Calculated properties

* N/H anion-site codoped P21/c monoclinic ZrO2 at 1.56% and 1.56% of anion sites respectively, Zr32O62NH cell at its equilibrium lattice parameters: r2SCAN+rVV10 monoclinic angle 99.3 degrees, volume per cation site 35.09 Å³